Task: estimate the GGA-PBE result for CuGe₂N₃ [Cmc2₁, No. 36].
Answer: cell parameter a 9.614 Å, unit cell dimension b 5.554 Å, lattice parameter c 5.241 Å, density ρ 5.953 g/cm3, average distance from each atom to its closest neighbor 1.897 Å and distance from copper to the closest atom in its first coordination shell 2.037 Å

Q: What does LDA give for tetragonal Mo₂N ((001) plane strained biaxially by +2.4%)?
A: The electronic DOS in a window of about ±0.2 eV centered on the Fermi energy is 0.668 states/eV per atom.